Computed values

rev-vdW-DF2 predicts that MoF6(ads) on Si-terminated MoSi2(112), tetragonal phase (remark: this method missed its lab check) has an adsorption energy ΔE_ads (exothermic negative) of -2.46 eV and a formation energy (reference species: Mo(s), HF(g), H2(g)) of -3.90 eV. r²SCAN on r²SCAN+rVV10 geometries predicts that a Hf atom (bonded to 4 F, and to N of the surface) of intact adsorbed HfF4 on β-Si3N4(0001) termination carrying 6.0 NH2 + 6.0 NH per nm² (θ = 0.67 nm⁻²) has a ground-state QTAIM charge of Hf of 2.69 e. r²SCAN+rVV10 gives the reaction AsH2* → AsH* + H* (decomposition of an adsorbed fragment; the group's H moves to a surface Si atom that is two bonds from its site, and its As atom bonds to a surface Si atom that is two bonds from its site) at the two atoms of one dimer (Si-AsH2 and Si-H) on otherwise clean Si(001)-2×1 (2.36 nm² cell) (remark: this method missed its lab check on barriers; a bare dimer is flat rather than buckled in some state; a spin crossing wasn't calculated; its electronic state is in doubt) an E_a,rev of 1.37 eV. PBEsol on HSE06 geometries gives V_{O}–V_{O} in monoclinic HfO2 (charge +1, spin 1/2, on the O site with 4 Hf at a mean 2.20 Å and the O site with 3 Hf at a mean 2.08 Å, about C1 symmetry, nucleus: Hf with 5 O at 2.02 to 2.16 Å, 4.06 Å from the atom with the most spin) (remark: hardly checked against measurements for such a metal; the orbital term is left out, and may be large; the isotropic part lacks core polarization) a ¹⁷⁷Hf isotropic hyperfine parameter a_iso of 59.0 MHz and a dipolar ¹⁷⁷Hf hyperfine coupling constant T (A∥ = a_iso + 2T) of 6.95 MHz. r2SCAN gives the self-trapped-hole peroxide state (q = +2) in low-density amorphous InGaZnO4 (ρ = 5.53 g/cm³) (on atoms within a few Å of an O site at the top of the valence band, originally bonded to Ga at 2.00 Å, Zn at 2.06 Å, In at 2.08 Å, In at 2.16 Å, Fermi level at the conduction band minimum, against the perfect film) (remark: a learned potential made the glass; not checked against measurements, and a related check on crystals missed; one site in one model; includes a lasting rearrangement of the glass; the holes would rather be in the valence band) an E^f (q = +2) of 3.35 eV. rev-vdW-DF2 predicts that the reaction CH2C(O)CHCHC(CC)CC* + O* → CH2C(O)CHCC(CC)CC* + OH* on Ru(10-11) (remark: not checked against measurements) has a ΔE of reaction with adsorbates at infinite separation of 0.66 eV. rev-vdW-DF2 gives the band of the O-H stretch of OH bonded to Si (2 modes per cell) at the reacting site before the step O-H* + SiH3(NiPr2) → O-SiH3* + HNiPr2 on (101) surface of α-cristobalite SiO2 with 4.9 Q³ silanols/nm² (1.6 nm² surface cell) (remark: such values missed their lab check in r2SCAN+rVV10) an intensity-weighted average harmonic wavenumber of 3622 cm⁻¹. rev-vdW-DF2 gives the elementary step CH2NH* + * → CH2N* + H* on Mo(110) (remark: this method missed its lab check) a transition-state energy relative to the adsorbed reactant of 0.99 eV and an E_TS − E(gas-phase reactant) of -1.67 eV. optB88-vdW//PBE0-D3(BJ) gives the gas-phase reaction Sc2Cp4Cl2 → 2 ScCp2Cl (remark: not checked against measurements) a heat of dissociation at 298 K of 158.1 kJ/mol. LDA on PBEsol geometries gives N atoms dispersed at random in the lattice interstices of Cu (Fm-3m) (12.0 defects per 100 lattice sites) a N(E_F) of 0.33 states/(eV atom). binary-encounter-Bethe (BEB) theory on Hartree-Fock orbitals with an ωB97M-V threshold predicts that gaseous MoCl3Br (name: bromotrichloromolybdenum) (remark: not checked against measurements; Hartree-Fock's electronic state may differ from DFT's) has a Maxwellian electron-impact ionization rate coefficient at T_e = 2 eV of 3.6e-16 m³/s, a Maxwellian electron-impact ionization rate coefficient at T_e = 3 eV of 3e-15 m³/s, a Maxwellian electron-impact ionization rate coefficient at T_e = 5 eV of 2.1e-14 m³/s and a Maxwellian electron-impact ionization rate coefficient at T_e = 10 eV of 1.1e-13 m³/s. HSE06 on r²SCAN+rVV10 geometries gives Ti:Hf0.5Zr0.5O2 in the antipolar Pbca phase, 6.25 cation% Ti (-2% biaxial strain relative to the polar phase's (001) plane, lowest-energy orientation for this phase, one Hf15Zr15Ti2O64 SQS cell) (remark: not checked against measurements) a HOMO energy relative to the polar Pca2_1 film, anion-aligned of -0.14 eV and an E_CBM − E_CBM(polar Pca21 film), aligned at the anions of -0.22 eV.